Simulation summary

## OH-terminated amorphous SiO2 (4.1 OH nm⁻²), p-toluidine adsorbed, 1.45 nm² periodic slab model
r2SCAN+rVV10 results
remark: one patch of a glass that a learned potential made; the slab has a lower form
supercell dipole moment change due to adsorption, positive when the positive end points to the vacuum: 0.04 e Å
adsorption-energy ZPE correction: 0.07 eV
adsorption entropy from harmonic vibrational frequencies at 250 °C and 1 bar: -200 J/(mol K)

## amorphous InGaZnO4 of low density (5.53 g/cm³), Ga atom (bonded to 4 O; 3.74 Å from the defect) at an O vacancy holding one H (charge +1; as H on metal; the missing O was bonded to 1 Ga and 2 Zn; nearest metals Ga at 1.7 Å, Zn at 2.0 Å, Ga at 3.0 Å, Zn at 3.1 Å and Ga at 3.7 Å)
LAK on r2SCAN geometries results
remark: such values missed their lab check; a learned potential made the glass; the sign means little, as η is near 1
NQCC C_Q for Ga-71: -12.5 MHz

## amorphous HfO2 with 6.7 OH per nm², reaction O-H* + MoO2Cl2 → O-MoO2Cl* + HCl at a full inhibitor layer of aniline (bound by aniline + OH* → C6H6N* + H2O; 4.2 per nm²), 1.19 nm² cell
HSE06-D3(BJ)//r2SCAN+rVV10 results
remark: not checked against measurements; one patch of a glass that a learned potential made
reaction energy between isolated reactants and isolated products: 0.14 eV

## Σ43 (335)[1-10] symmetric tilt grain boundary in diamond-cubic Si
r2SCAN results
remark: not checked against measurements
ideal work of cleavage of the bulk crystal on the GB planes: 3.11 J/m^2